Relaxed structures from a DFT study of interstitial H at the (-111) twin boundary in monoclinic HfO2

They can include metastable forms and reference structures, such as a clean host or a free molecule. Learned potentials proposed many of the starting structures, and made any amorphous part.

A periodic cell (HHf120O240, charge +1), relaxed in r2SCAN:
361
Lattice="10.2331 -6.5272 0 9.9524 6.5272 0 3.0351 1.2752 31.4417" pbc="T T T"
O 1.699 0.737 0.095
O 8.427 0.736 0.095
O 15.155 0.737 0.095
O 10.067 -2.704 0.322
O 6.561 3.823 0.322
O 13.291 3.823 0.322
O 6.318 -0.547 0.518
O 13.047 -0.547 0.519
O 9.543 5.98 0.518
Hf 9.998 -4.913 0.58
Hf 6.493 1.614 0.58
Hf 13.222 1.615 0.58
Hf 8.326 -1.355 0.789
Hf 15.055 -1.354 0.79
Hf 11.551 5.173 0.79
Hf 5.115 -2.041 1.19
Hf 11.843 -2.041 1.19
Hf 8.339 4.486 1.189
O 7.037 -2.912 1.291
O 13.765 -2.912 1.291
Hf 3.314 1.573 1.303
Hf 10.042 1.573 1.302
Hf 16.771 1.573 1.303
O 10.261 3.616 1.291
O 3.528 -0.588 1.635
O 10.256 -0.588 1.634
O 16.985 -0.588 1.634
O 11.563 -4.061 1.887
O 8.059 2.467 1.887
O 14.787 2.467 1.887
O 8.783 -4.877 2.203
O 5.278 1.65 2.203
O 12.006 1.65 2.203
O 8.052 -0.899 2.847
O 14.781 -0.899 2.847
O 11.276 5.628 2.847
O 5.273 -1.733 3.231
O 12.002 -1.733 3.23
O 8.497 4.794 3.23
O 3.08 1.365 3.473
O 9.808 1.365 3.473
O 16.537 1.365 3.473
Hf 3.262 -0.821 3.758
Hf 9.99 -0.821 3.757
Hf 16.719 -0.821 3.758
O 9.831 -2.861 3.878
O 6.326 3.666 3.878
O 13.054 3.666 3.878
Hf 11.781 -3.779 4.03
Hf 8.276 2.748 4.03
Hf 15.004 2.748 4.03
Hf 8.539 -4.42 4.199
Hf 5.034 2.108 4.199
Hf 11.762 2.108 4.198
O 10.485 -5.306 4.38
O 6.98 1.221 4.38
O 13.708 1.221 4.38
Hf 6.794 -0.812 4.454
Hf 13.523 -0.813 4.454
Hf 10.018 5.715 4.454
O 7.024 -3.004 4.767
O 13.753 -3.004 4.768
O 10.248 3.523 4.767
O 4.802 0.082 4.97
O 11.53 0.082 4.968
O 18.259 0.082 4.969
O 1.99 -0.713 5.353
O 8.718 -0.713 5.352
O 15.447 -0.713 5.352
O 11.574 -3.319 6.022
O 8.069 3.21 6.022
O 14.798 3.209 6.021
O 8.77 -4.14 6.392
O 5.265 2.388 6.392
O 11.993 2.388 6.391
O 6.547 -1.036 6.607
O 13.275 -1.037 6.606
O 9.77 5.491 6.607
Hf 6.786 -3.228 6.909
Hf 13.515 -3.228 6.911
Hf 10.01 3.3 6.911
O 3.09 1.264 7.029
O 9.818 1.264 7.027
O 16.547 1.264 7.03
Hf 5.038 0.371 7.158
Hf 11.766 0.37 7.153
Hf 18.496 0.371 7.158
Hf 8.521 -0.289 7.349
Hf 15.251 -0.289 7.349
Hf 1.793 -0.288 7.35
O 3.74 -1.18 7.492
O 10.468 -1.18 7.49
O 17.198 -1.18 7.491
Hf 10.279 -3.217 7.598
Hf 6.774 3.311 7.598
Hf 13.501 3.312 7.597
O 10.517 -5.408 7.911
O 7.012 1.119 7.91
O 13.74 1.118 7.908
O 8.292 -2.303 8.128
O 15.021 -2.303 8.128
O 11.515 4.226 8.129
O 12.219 -3.127 8.496
O 8.715 3.4 8.496
O 15.442 3.401 8.493
O 4.841 0.794 9.166
O 11.568 0.793 9.162
O 18.302 0.793 9.167
O 15.485 0.001 9.55
O 2.028 0.005 9.553
O 8.757 0.001 9.55
O 6.534 3.087 9.749
O 13.261 3.088 9.747
O 10.039 -3.442 9.75
Hf 13.491 0.893 10.049
O 6.578 -1.136 10.139
O 13.307 -1.139 10.142
Hf 6.766 0.897 10.053
Hf 20.227 0.897 10.057
O 9.803 5.391 10.14
Hf 8.525 -2.027 10.305
Hf 15.255 -2.025 10.309
Hf 11.75 4.503 10.31
Hf 12.013 -2.668 10.479
Hf 8.509 3.864 10.477
Hf 15.234 3.866 10.472
O 13.961 -3.583 10.643
O 10.458 2.945 10.645
O 17.183 2.945 10.642
Hf 10.3 0.904 10.748
Hf 17.029 0.903 10.749
Hf 3.569 0.905 10.754
O 10.478 -1.285 11.047
O 17.208 -1.283 11.045
O 13.702 5.246 11.045
O 11.789 -4.708 11.294
O 8.286 1.819 11.282
O 15.01 1.818 11.271
O 5.51 0.982 11.673
O 12.235 0.977 11.668
O 18.967 0.982 11.675
O 8.279 -1.57 12.313
O 15.013 -1.57 12.316
O 11.504 4.966 12.317
O 12.227 -2.383 12.636
O 8.724 4.148 12.633
O 15.447 4.145 12.631
O 3.304 0.671 12.887
O 10.032 0.671 12.882
O 16.758 0.669 12.878
O 10.026 -3.53 13.241
Hf 10.247 -1.49 13.205
Hf 16.975 -1.486 13.211
O 6.528 2.998 13.235
O 13.237 2.995 13.214
Hf 13.469 5.04 13.211
Hf 11.957 -4.397 13.332
Hf 8.448 2.127 13.31
Hf 15.152 2.121 13.293
Hf 5.236 1.439 13.718
Hf 11.954 1.436 13.716
Hf 18.701 1.431 13.719
Hf 7.066 -1.516 13.923
Hf 13.798 -1.53 13.932
Hf 10.292 4.998 13.936
O 7.246 0.63 13.993
O 13.96 0.631 13.988
O 20.698 0.635 14.006
O 13.747 -3.738 14.188
O 10.214 2.788 14.201
O 16.936 2.773 14.18
O 5.138 -0.654 14.427
O 11.857 -0.659 14.429
O 18.589 -0.652 14.43
O 8.967 -1.271 14.78
O 15.704 -1.267 14.789
O 12.202 5.25 14.786
O 5.396 2.274 15.591
O 12.106 2.273 15.586
O 18.812 2.277 15.611
O 11.66 -3.282 15.77
O 8.145 3.298 15.84
O 14.85 3.261 15.768
O 7.012 -1.913 16.143
O 13.737 -1.893 16.133
O 10.242 4.643 16.137
O 3.601 0.4 16.266
O 10.326 0.407 16.269
O 17.046 0.414 16.279
Hf 16.8 2.464 16.295
Hf 13.695 -4.053 16.406
Hf 10.165 2.488 16.413
Hf 5.067 -1.078 16.584
Hf 11.793 -1.076 16.576
Hf 18.521 -1.089 16.585
Hf 8.492 -0.477 16.759
Hf 15.211 -0.505 16.794
Hf 11.719 6.026 16.79
Hf 10.26 -4.094 17.022
O 6.506 0.364 16.977
O 13.213 0.362 17.003
O 19.948 0.38 16.997
Hf 6.707 2.439 17.079
Hf 13.414 2.433 17.071
O 9.921 -1.934 17.355
O 16.658 -1.905 17.379
O 13.161 4.614 17.371
O 12.136 -4.982 17.609
O 8.617 1.534 17.615
O 15.328 1.554 17.593
O 4.676 2.577 18.012
O 11.395 2.577 18.013
O 18.014 2.736 18.021
H 8.103 -2.828 18.133
O 12.125 -1.679 18.55
O 8.631 4.864 18.558
O 15.357 4.866 18.562
O 8.189 -0.872 18.896
O 14.938 -0.796 18.938
O 11.422 5.721 18.932
O 10.333 -3.925 19.188
O 6.898 2.642 19.241
O 13.619 2.635 19.237
Hf 10.2 -1.703 19.517
Hf 16.908 -1.702 19.511
O 17.134 0.375 19.51
Hf 13.395 4.824 19.511
O 3.647 0.346 19.561
O 10.368 0.336 19.554
Hf 11.914 -5.309 19.754
Hf 8.409 1.214 19.753
Hf 15.136 1.234 19.751
Hf 4.919 1.904 19.949
Hf 11.647 1.901 19.951
O 13.184 -3.759 20.142
Hf 18.386 1.869 20.057
Hf 6.658 -1.713 20.198
Hf 13.418 -1.722 20.167
O 9.676 2.76 20.154
O 16.416 2.769 20.179
Hf 9.903 4.798 20.169
O 6.447 0.46 20.474
O 13.166 0.459 20.475
O 19.906 0.455 20.504
O 8.662 -2.606 20.716
O 15.384 -2.602 20.709
O 11.877 3.918 20.71
O 11.473 -1.788 21.074
O 18.196 -1.757 21.076
O 14.683 4.757 21.083
O 8.629 0.721 21.734
O 15.365 0.72 21.726
O 11.861 7.258 21.739
O 4.701 1.597 22.11
O 11.425 1.593 22.11
O 18.156 1.592 22.115
O 6.914 -1.507 22.339
O 13.645 -1.513 22.323
O 10.143 5.013 22.333
Hf 6.687 0.684 22.641
Hf 13.411 0.675 22.632
O 10.378 -3.808 22.706
Hf 20.162 0.668 22.66
O 6.881 2.725 22.702
O 13.608 2.717 22.707
Hf 8.431 -2.902 22.92
Hf 15.157 -2.916 22.905
Hf 11.653 3.61 22.906
Hf 11.684 -2.269 23.076
Hf 8.177 4.264 23.072
Hf 14.901 4.26 23.08
O 9.724 -1.37 23.252
O 16.451 -1.373 23.251
Hf 3.201 0.669 23.334
Hf 9.92 0.675 23.332
Hf 16.636 0.664 23.341
O 12.946 5.154 23.251
O 13.19 -3.671 23.63
O 9.684 2.856 23.63
O 16.414 2.854 23.632
O 5.174 -0.241 23.843
O 11.903 -0.246 23.838
O 18.629 -0.239 23.843
O 7.973 0.62 24.218
O 14.7 0.61 24.214
O 21.44 0.616 24.226
O 15.367 -3.405 24.883
O 11.86 3.123 24.885
O 18.59 3.123 24.888
O 11.445 -2.574 25.239
O 7.942 3.957 25.24
O 14.669 3.955 25.242
O 3.433 0.888 25.481
O 10.158 0.887 25.476
O 16.882 0.886 25.48
Hf 13.429 -3.458 25.805
O 6.914 -1.418 25.801
O 13.641 -1.419 25.802
Hf 9.923 3.072 25.803
Hf 16.65 3.07 25.806
O 10.137 5.111 25.804
Hf 11.682 -0.553 26.02
Hf 18.411 -0.552 26.023
Hf 14.908 5.976 26.024
Hf 8.191 0.128 26.213
Hf 14.917 0.126 26.215
Hf 11.418 6.654 26.221
O 6.222 1.007 26.396
O 12.949 1.006 26.392
O 19.679 1.007 26.394
Hf 9.934 -3.473 26.461
Hf 6.429 3.055 26.457
Hf 13.155 3.054 26.459
O 9.707 -1.286 26.724
O 16.435 -1.287 26.725
O 12.932 5.24 26.727
O 11.905 -4.366 27.029
O 8.4 2.162 27.026
O 15.127 2.161 27.027
O 14.702 -3.515 27.405
O 11.196 3.012 27.405
O 17.925 3.011 27.406
O 11.931 -1.226 27.947
O 18.66 -1.226 27.949
O 15.157 5.299 27.949
O 7.98 -0.189 28.342
O 14.708 -0.189 28.342
O 11.204 6.338 28.346
O 10.173 -3.265 28.588
O 6.668 3.262 28.586
O 13.396 3.261 28.588
Hf 9.894 -1.079 28.889
Hf 16.622 -1.08 28.889
Hf 13.119 5.446 28.892
O 3.373 0.988 28.969
O 10.101 0.988 28.969
O 16.829 0.988 28.969
Hf 8.11 1.852 29.174
Hf 14.838 1.851 29.176
Hf 21.568 1.851 29.178
Hf 4.809 2.438 29.384
Hf 11.537 2.438 29.385
Hf 18.265 2.438 29.385
Hf 13.16 -1.125 29.549
Hf 16.386 5.402 29.55
Hf 9.655 5.402 29.551
O 6.281 0.948 29.701
O 13.009 0.948 29.701
O 19.737 0.948 29.702
O 13.089 -3.282 29.831
O 9.584 3.245 29.831
O 16.312 3.245 29.832
O 8.457 -1.925 30.146
O 15.186 -1.925 30.147
O 11.681 4.602 30.149
O 11.213 -0.922 30.37
O 17.941 -0.921 30.371
O 14.438 5.606 30.372
O 11.123 -3.889 31.177
O 7.619 2.637 31.177
O 14.347 2.637 31.177

A periodic cell (HHf120O240, charge +1), relaxed in r2SCAN:
361
Lattice="10.2331 -6.5272 0 9.9524 6.5272 0 3.0351 1.2752 31.4417" pbc="T T T"
O 1.673 0.669 0.027
O 8.401 0.669 0.025
O 15.13 0.67 0.026
O 10.036 -2.775 0.255
O 6.531 3.753 0.255
O 13.262 3.753 0.255
O 6.292 -0.615 0.45
O 13.021 -0.615 0.449
Hf 9.971 -4.981 0.508
Hf 6.467 1.546 0.505
Hf 13.197 1.547 0.506
O 9.517 5.912 0.45
Hf 8.3 -1.423 0.716
Hf 15.029 -1.423 0.716
Hf 11.524 5.104 0.718
Hf 5.089 -2.111 1.113
Hf 11.818 -2.113 1.109
Hf 8.314 4.415 1.107
O 7.011 -2.98 1.224
O 13.74 -2.981 1.224
Hf 3.288 1.504 1.229
Hf 10.018 1.503 1.227
Hf 16.745 1.505 1.231
O 10.236 3.547 1.225
O 3.502 -0.657 1.565
O 10.23 -0.657 1.562
O 16.96 -0.657 1.562
O 11.536 -4.129 1.819
O 8.032 2.398 1.815
O 14.761 2.398 1.82
O 8.756 -4.946 2.137
O 5.252 1.579 2.133
O 11.982 1.579 2.133
O 8.026 -0.967 2.777
O 14.755 -0.966 2.776
O 11.251 5.562 2.779
O 5.247 -1.8 3.16
O 11.974 -1.802 3.156
O 8.471 4.726 3.156
O 3.053 1.295 3.404
O 9.782 1.295 3.401
O 16.51 1.295 3.405
Hf 3.235 -0.89 3.686
Hf 9.964 -0.891 3.682
Hf 16.696 -0.89 3.68
O 9.804 -2.93 3.812
O 6.299 3.598 3.807
O 13.028 3.598 3.807
Hf 8.252 2.678 3.946
Hf 11.752 -3.848 3.954
Hf 14.979 2.68 3.957
Hf 8.511 -4.489 4.129
Hf 5.008 2.04 4.122
Hf 11.737 2.04 4.122
O 10.457 -5.375 4.315
O 6.954 1.154 4.312
O 13.683 1.153 4.316
Hf 6.768 -0.882 4.38
Hf 13.496 -0.882 4.376
Hf 9.991 5.646 4.381
O 6.996 -3.073 4.7
O 13.72 -3.073 4.695
O 10.223 3.456 4.693
O 4.774 0.015 4.902
O 11.503 0.014 4.895
O 18.23 0.012 4.902
O 8.691 -0.786 5.281
O 15.421 -0.787 5.278
O 11.915 5.742 5.286
O 8.049 3.143 5.943
O 11.545 -3.39 5.958
O 14.769 3.15 5.953
O 8.741 -4.207 6.329
O 5.234 2.325 6.321
O 11.964 2.324 6.32
O 6.517 -1.107 6.537
O 13.248 -1.106 6.535
O 9.741 5.423 6.539
Hf 6.756 -3.291 6.845
Hf 13.474 -3.301 6.831
Hf 9.99 3.231 6.835
O 9.786 1.195 6.947
O 16.516 1.197 6.947
O 3.059 1.195 6.955
Hf 5.01 0.305 7.08
Hf 11.736 0.304 7.075
Hf 18.465 0.303 7.089
Hf 1.762 -0.356 7.279
Hf 8.494 -0.359 7.273
Hf 15.222 -0.344 7.262
O 17.163 -1.251 7.425
O 3.712 -1.241 7.429
O 10.441 -1.25 7.422
Hf 10.248 -3.284 7.534
Hf 6.764 3.234 7.503
Hf 13.476 3.251 7.525
O 10.482 -5.477 7.846
O 6.982 1.046 7.835
O 13.711 1.056 7.83
O 8.262 -2.37 8.063
O 14.99 -2.372 8.057
O 11.487 4.161 8.059
O 12.2 -3.202 8.441
O 8.691 3.33 8.422
O 15.411 3.322 8.435
O 4.807 0.75 9.094
O 11.527 0.741 9.075
O 18.256 0.727 9.101
O 1.993 -0.061 9.486
O 8.718 -0.07 9.479
O 15.461 -0.068 9.468
O 10.007 -3.505 9.685
O 6.511 3.014 9.656
O 13.226 3.024 9.68
Hf 6.731 0.812 9.985
Hf 13.461 0.85 9.965
Hf 20.186 0.834 9.983
Hf 15.24 -2.115 10.134
O 6.536 -1.215 10.077
O 13.282 -1.196 10.054
O 9.76 5.328 10.071
Hf 8.49 -2.09 10.243
Hf 11.714 4.441 10.239
Hf 11.985 -2.713 10.418
Hf 8.47 3.798 10.405
Hf 15.196 3.767 10.43
O 13.963 -3.619 10.637
O 10.412 2.886 10.573
O 17.153 2.878 10.583
Hf 3.546 0.838 10.683
Hf 10.262 0.842 10.666
Hf 16.981 0.85 10.695
O 17.131 -1.371 11.009
O 10.448 -1.35 10.982
O 13.672 5.184 10.972
O 11.77 -4.763 11.208
O 14.971 1.725 11.226
O 8.241 1.756 11.213
O 5.481 0.901 11.605
O 12.177 0.919 11.56
O 18.921 0.91 11.602
O 8.247 -1.61 12.246
O 14.908 -1.459 12.222
H 14.783 -0.492 12.226
O 11.47 4.901 12.241
O 12.2 -2.433 12.586
O 8.688 4.079 12.566
O 15.403 4.07 12.583
O 3.279 0.61 12.814
O 9.989 0.607 12.811
O 16.707 0.592 12.843
O 13.193 2.934 13.139
O 6.438 2.971 13.129
Hf 13.432 4.974 13.136
Hf 11.921 -4.48 13.24
O 10.007 -3.591 13.151
Hf 10.19 -1.55 13.155
Hf 17 -1.531 13.193
Hf 8.404 2.065 13.244
Hf 15.129 2.098 13.397
Hf 11.926 1.362 13.609
Hf 18.672 1.385 13.639
O 13.881 0.482 13.74
Hf 5.2 1.381 13.658
Hf 7.02 -1.6 13.862
O 7.191 0.592 13.935
O 20.678 0.566 13.914
Hf 10.272 4.922 13.871
Hf 13.663 -1.64 13.987
O 13.687 -3.809 14.143
O 10.178 2.719 14.122
O 17.032 2.764 14.054
O 5.09 -0.738 14.386
O 11.794 -0.73 14.404
O 18.575 -0.718 14.356
O 8.909 -1.348 14.735
O 15.636 -1.334 14.7
O 12.17 5.184 14.708
O 14.87 2.711 15.44
O 5.358 2.202 15.531
O 12.078 2.155 15.493
O 18.837 2.181 15.525
O 8.103 3.248 15.733
O 11.619 -3.282 15.784
O 6.88 -1.983 16.06
O 13.71 -1.955 16.089
O 10.226 4.552 16.067
O 10.273 0.313 16.232
O 17.033 0.313 16.188
O 3.552 0.364 16.189
Hf 10.149 2.399 16.338
Hf 16.905 2.369 16.312
Hf 13.637 -4.107 16.378
Hf 18.515 -1.163 16.533
Hf 11.733 -1.161 16.559
Hf 5.068 -1 16.566
Hf 8.455 -0.573 16.739
Hf 15.207 -0.552 16.749
Hf 11.693 5.946 16.724
O 13.212 0.286 16.924
O 19.953 0.284 16.915
Hf 10.187 -4.171 17.027
O 6.475 0.341 16.988
Hf 13.422 2.321 16.963
Hf 6.685 2.418 17.012
O 13.21 4.515 17.226
O 9.881 -1.989 17.323
O 16.638 -1.97 17.317
O 12.098 -5.057 17.55
O 8.585 1.489 17.527
O 15.349 1.492 17.575
O 11.395 2.492 17.915
O 18.108 2.481 17.939
O 4.642 2.527 17.951
O 12.104 -1.733 18.501
O 8.61 4.797 18.489
O 15.346 4.803 18.485
O 11.429 5.618 18.833
O 8.17 -0.87 18.865
O 14.905 -0.871 18.868
O 13.599 2.562 19.143
O 10.379 -3.962 19.176
O 6.87 2.575 19.169
Hf 13.393 4.728 19.421
Hf 10.148 -1.773 19.463
Hf 16.883 -1.768 19.462
O 3.64 0.27 19.465
O 10.355 0.276 19.483
O 17.089 0.274 19.505
Hf 11.906 -5.382 19.691
Hf 8.387 1.158 19.688
Hf 15.118 1.162 19.697
Hf 4.9 1.833 19.89
Hf 11.631 1.832 19.872
Hf 18.357 1.831 19.886
O 13.168 -3.83 20.086
Hf 6.66 -1.789 20.109
Hf 13.389 -1.788 20.112
O 9.672 2.7 20.063
O 16.398 2.703 20.091
Hf 9.894 4.733 20.101
O 6.418 0.397 20.414
O 13.148 0.396 20.413
O 19.888 0.383 20.401
O 8.636 -2.67 20.649
O 11.868 3.85 20.639
O 15.363 -2.668 20.651
O 11.448 -1.841 21.014
O 7.953 4.674 21.008
O 14.665 4.677 20.997
O 8.607 0.669 21.665
O 15.335 0.662 21.676
O 11.837 7.185 21.667
O 4.673 1.53 22.044
O 11.402 1.528 22.04
O 18.137 1.525 22.045
O 6.891 -1.576 22.259
O 13.622 -1.577 22.263
O 10.124 4.947 22.255
O 10.36 -3.875 22.642
Hf 6.661 0.614 22.569
Hf 13.388 0.612 22.57
Hf 20.121 0.608 22.565
O 6.853 2.655 22.645
O 13.584 2.653 22.64
Hf 8.404 -2.984 22.838
Hf 15.133 -2.981 22.841
Hf 11.631 3.543 22.833
Hf 11.655 -2.333 23.006
Hf 8.154 4.195 23.003
Hf 14.879 4.197 22.999
O 9.698 -1.438 23.177
O 16.43 -1.438 23.179
O 12.926 5.088 23.177
Hf 3.169 0.603 23.265
Hf 9.897 0.604 23.261
Hf 16.625 0.604 23.264
O 13.164 -3.737 23.565
O 9.661 2.791 23.562
O 16.389 2.791 23.562
O 5.15 -0.309 23.774
O 11.877 -0.31 23.776
O 18.611 -0.313 23.774
O 7.95 0.548 24.149
O 21.406 0.546 24.148
O 14.676 0.55 24.153
O 15.339 -3.467 24.82
O 11.836 3.059 24.816
O 18.564 3.06 24.818
O 11.419 -2.639 25.176
O 7.916 3.887 25.175
O 14.644 3.888 25.172
O 3.404 0.822 25.411
O 10.132 0.822 25.409
O 16.862 0.822 25.41
Hf 13.4 -3.522 25.734
O 6.886 -1.484 25.737
O 13.614 -1.484 25.737
Hf 9.897 3.005 25.731
Hf 16.624 3.005 25.731
O 10.111 5.043 25.737
Hf 18.385 -0.618 25.949
Hf 14.88 5.909 25.95
Hf 11.655 -0.617 25.95
Hf 8.164 0.062 26.139
Hf 14.892 0.062 26.14
Hf 11.388 6.589 26.14
O 6.195 0.942 26.326
O 12.922 0.942 26.329
O 19.652 0.941 26.326
Hf 9.905 -3.538 26.388
Hf 6.402 2.99 26.389
Hf 13.13 2.99 26.386
O 9.681 -1.351 26.657
O 16.409 -1.351 26.657
O 12.905 5.175 26.657
O 11.878 -4.433 26.961
O 8.374 2.094 26.96
O 15.102 2.095 26.959
O 14.674 -3.579 27.34
O 11.169 2.948 27.338
O 17.898 2.947 27.338
O 11.904 -1.293 27.881
O 18.633 -1.291 27.88
O 15.128 5.235 27.88
O 7.954 -0.256 28.275
O 14.682 -0.257 28.276
O 11.178 6.27 28.275
O 10.145 -3.331 28.52
O 6.64 3.197 28.521
O 13.368 3.197 28.52
Hf 9.866 -1.147 28.818
Hf 16.594 -1.146 28.819
Hf 13.09 5.381 28.819
O 3.347 0.921 28.901
O 10.076 0.921 28.9
O 16.803 0.921 28.9
Hf 8.084 1.784 29.1
Hf 14.812 1.784 29.1
Hf 21.541 1.784 29.101
Hf 4.782 2.371 29.312
Hf 11.51 2.371 29.311
Hf 18.239 2.372 29.311
Hf 13.133 -1.191 29.477
Hf 9.628 5.337 29.477
Hf 16.358 5.337 29.477
O 6.254 0.882 29.632
O 12.983 0.882 29.632
O 19.712 0.882 29.633
O 13.063 -3.349 29.763
O 9.559 3.179 29.762
O 16.287 3.179 29.762
O 8.431 -1.986 30.087
O 15.16 -1.983 30.091
O 11.655 4.545 30.093
O 11.186 -0.987 30.302
O 17.914 -0.987 30.301
O 14.41 5.54 30.303
O 7.593 2.57 31.107
O 14.322 2.57 31.107
O 21.05 2.57 31.109
